Computed values

Calculations on Cs3Cl2Br (space group P-6m2, no. 187) with DFT (LDA) yield a shear modulus (Hill average) of 7.02 GPa, a Young's modulus (Hill average) of 18.69 GPa, an elastic constant C11 of 22.69 GPa, an elastic constant C12 of 15.42 GPa and an elastic constant C13 of 14.35 GPa. With MACE-MPA-0 (machine-learned potential), we obtain for Ni7Cu3 (space group C2/m, no. 12) a shear modulus (Hill average) of 77.09 GPa, a Young's modulus (Hill average) of 201.5 GPa, a Poisson's ratio (Hill average) of 0.307, a longitudinal speed of sound in a polycrystal of 5.579 km/s, a transverse speed of sound in a polycrystal of 2.944 km/s and an elastic Debye temperature of 437.6 K. With MACE-MPA-0 (machine-learned potential), we obtain for TaCu5 (space group Cmmm, no. 65) (fixed TaRh5 cell) a shear modulus (Hill average) of 32.30 GPa, a Young's modulus (Hill average) of 85.79 GPa, a Poisson's ratio (Hill average) of 0.328, a longitudinal speed of sound in a polycrystal of 3.660 km/s, a transverse speed of sound in a polycrystal of 1.852 km/s and an elastic Debye temperature of 252.6 K. With SevenNet-l3i5 (machine-learned potential), we obtain for Ti3MoGa2 (space group Cmmm, no. 65) a shear modulus (Hill average) of 24.99 GPa, a Young's modulus (Hill average) of 70.22 GPa, a Poisson's ratio (Hill average) of 0.405, a longitudinal speed of sound in a polycrystal of 4.858 km/s, a transverse speed of sound in a polycrystal of 1.940 km/s and an elastic Debye temperature of 260.8 K. Calculations on ScBi3Sb2S9 (space group P3m1) with MACE-MPA-0+D3(BJ) (machine-learned potential) yield a shear modulus (Hill average) of 16.72 GPa, a Young's modulus (Hill average) of 43.45 GPa, an elastic constant C11 of 77.81 GPa, an elastic constant C12 of 30.23 GPa, an elastic constant C13 of 21.61 GPa and an elastic constant C33 of 41.44 GPa. Calculations on Tl2Ti2O7 (space group C2/m) with SevenNet-l3i5 (machine-learned potential) yield a shear modulus (Hill average) of 25.54 GPa, a Young's modulus (Hill average) of 70.65 GPa, a Poisson's ratio (Hill average) of 0.383, a longitudinal speed of sound in a polycrystal of 4.681 km/s, a transverse speed of sound in a polycrystal of 2.039 km/s and an elastic Debye temperature of 277.1 K. With DFT-r2SCAN, we obtain for InGa3N2As2 (space group R3m, no. 160) (at 8 GPa) a shear modulus (Hill average) of 42.13 GPa, a Young's modulus (Hill average) of 113.5 GPa, an elastic constant C11 of 180.1 GPa, an elastic constant C12 of 79.44 GPa, an elastic constant C13 of 84.44 GPa and an elastic constant C33 of 270.3 GPa. Calculations on Al5N3As2 (space group C2, no. 5) with DFT-r2SCAN yield a shear modulus (Hill average) of 77.11 GPa, a Young's modulus (Hill average) of 194.4 GPa, a Poisson's ratio (Hill average) of 0.261, a Vickers hardness (empirical estimate) of 11.64 GPa and a longitudinal speed of sound in a polycrystal of 7.920 km/s. Calculations on Fe2NiPd (space group P4/nmm, no. 129) with DFT-PBEsol yield a shear modulus (Hill average) of 70.67 GPa, a Young's modulus (Hill average) of 190.0 GPa, an elastic constant C11 of 364.9 GPa, an elastic constant C12 of 78.79 GPa, an elastic constant C13 of 165.8 GPa and an elastic constant C33 of 281.9 GPa. With PET-OMat-S (machine-learned potential), we obtain for HfCr3Al2C2 (space group P3m1) a shear modulus (Hill average) of 103.0 GPa, a Young's modulus (Hill average) of 249.2 GPa, an elastic constant C11 of 260.9 GPa, an elastic constant C12 of 54.59 GPa, an elastic constant C13 of 96.34 GPa and an elastic constant C33 of 275.1 GPa. Calculations on Zr2AlC MAX phase with MACE-MPA-0 (machine-learned potential) yield a shear modulus (Hill average) of 82.44 GPa, a Young's modulus (Hill average) of 204.9 GPa, an elastic constant C11 of 233.1 GPa, an elastic constant C12 of 81.44 GPa, an elastic constant C13 of 76.26 GPa and an elastic constant C33 of 262.1 GPa. With PET-OMat-S (machine-learned potential), we obtain for Ti3Ru2Al (space group P4/mmm, no. 123) (fixed Ti3Cu2Al cell) a shear modulus (Hill average) of 51.96 GPa, a Young's modulus (Hill average) of 139.8 GPa, an elastic constant C11 of 323.1 GPa, an elastic constant C12 of 63.16 GPa, an elastic constant C13 of 116.0 GPa and an elastic constant C33 of 163.4 GPa. With MACE-MPA-0 (machine-learned potential), we obtain for Zr4Co4AlSn (space group C2/m) a shear modulus (Hill average) of 40.61 GPa, a Young's modulus (Hill average) of 111.1 GPa, a Poisson's ratio (Hill average) of 0.368, a longitudinal speed of sound in a polycrystal of 5.117 km/s, a transverse speed of sound in a polycrystal of 2.338 km/s and an elastic Debye temperature of 307.0 K. Calculations on 3R delafossite YCuO2 with MACE-MPA-0 (machine-learned potential) yield a shear modulus (Hill average) of 37.62 GPa, a Young's modulus (Hill average) of 102.1 GPa, an elastic constant C11 of 172.4 GPa, an elastic constant C12 of 69.96 GPa, an elastic constant C13 of 88.49 GPa and an elastic constant C33 of 257.2 GPa. With PET-OMat-S (machine-learned potential), we obtain for Zn6S3Se2Te (space group R3m, no. 160) a shear modulus (Hill average) of 28.11 GPa, a Young's modulus (Hill average) of 72.57 GPa, an elastic constant C11 of 97.64 GPa, an elastic constant C12 of 40.12 GPa, an elastic constant C13 of 32.80 GPa and an elastic constant C33 of 113.5 GPa. Calculations on HfSi6C3Ge4 (space group R3m, no. 160) with PET-MAD-S 1.6 (machine-learned potential) yield a shear modulus (Hill average) of 19.10 GPa, a Young's modulus (Hill average) of 54.14 GPa, an elastic constant C11 of 169.8 GPa, an elastic constant C12 of 66.66 GPa, an elastic constant C13 of 68.58 GPa and an elastic constant C33 of 243.5 GPa. Calculations on Ba6NiZn (space group P-31c) with PET-OMat-S (machine-learned potential) yield a shear modulus (Hill average) of 4.94 GPa, a Young's modulus (Hill average) of 12.82 GPa, an elastic constant C11 of 20.08 GPa, an elastic constant C12 of 7.45 GPa, an elastic constant C13 of 6.25 GPa and an elastic constant C33 of 16.28 GPa. With r2SCAN+rVV10, we obtain for TcOF4 (space group C2/c, no. 15) a shear modulus (Hill average) of 11.35 GPa, a Young's modulus (Hill average) of 28.74 GPa and a Poisson's ratio (Hill average) of 0.267. With PET-OMat-S (machine-learned potential), we obtain for Mg4RuAu3 (space group P4/mmm) a shear modulus (Hill average) of 31.03 GPa, a Young's modulus (Hill average) of 82.97 GPa, an elastic constant C11 of 104.7 GPa, an elastic constant C12 of 76.02 GPa, an elastic constant C13 of 74.89 GPa and an elastic constant C33 of 101.2 GPa. Calculations on Sr2Co3O5 (space group Immm, no. 71) with MACE-MPA-0 (machine-learned potential) yield a shear modulus (Hill average) of 48.97 GPa, a Young's modulus (Hill average) of 124.0 GPa, a Poisson's ratio (Hill average) of 0.267, a longitudinal speed of sound in a polycrystal of 5.329 km/s, a transverse speed of sound in a polycrystal of 3.007 km/s and an elastic Debye temperature of 420.9 K. Calculations on LaCoSiP (space group P4/nmm) with PET-OMat-S (machine-learned potential) yield a shear modulus (Hill average) of 52.09 GPa, a Young's modulus (Hill average) of 131.7 GPa, an elastic constant C11 of 168.8 GPa, an elastic constant C12 of 72.56 GPa, an elastic constant C13 of 50.88 GPa and an elastic constant C33 of 154.5 GPa. Calculations on Rb2NaNbO4 (space group I-42m, no. 121) with DFT-PBEsol yield a shear modulus (Hill average) of 4.85 GPa, a Young's modulus (Hill average) of 13.89 GPa, an elastic constant C11 of 36.39 GPa, an elastic constant C12 of 26.61 GPa and an elastic constant C13 of 29.77 GPa. With PET-OMat-S+D3(BJ) (machine-learned potential), we obtain for Cd3Hg3S2Te4 (space group Pm, no. 6) a shear modulus (Hill average) of 12.63 GPa, a Young's modulus (Hill average) of 34.51 GPa, a Poisson's ratio (Hill average) of 0.366, a longitudinal speed of sound in a polycrystal of 3.008 km/s, a transverse speed of sound in a polycrystal of 1.383 km/s and an elastic Debye temperature of 146.6 K. Calculations on CaZrN2 (space group P4/nmm, no. 129) with PET-OMat-S (machine-learned potential) yield a shear modulus (Hill average) of 26.06 GPa, a Young's modulus (Hill average) of 72.54 GPa and a Poisson's ratio (Hill average) of 0.392.